First-principles data

We ran r2SCAN ΔSCF on r2SCAN+rVV10 geometries on a surface Ru atom (bonded to H, 6 Al and 4 Ru, and to C and Zn of the adsorbate; 0.2 Å above the adsorbate-free surface's top heavy atom; one of 2 alike) beside intact adsorbed ZnEt2 on clean RuAl(110) (adsorbed at a surface density of 1.00 × 10¹⁴ per cm²) (remark: its lab check passed, but had no case like this; at best metastable, as a reacted form is lower) and found that its Ru 3d5/2 binding energy shift relative to the substrate peak is 0.29 eV, its Ru 3d5/2 core-level shift excluding final-state screening, relative to the same line of the substrate is 0.39 eV and its final-state component of the Ru 3d5/2 CLS (referenced to the substrate line) is -0.10 eV.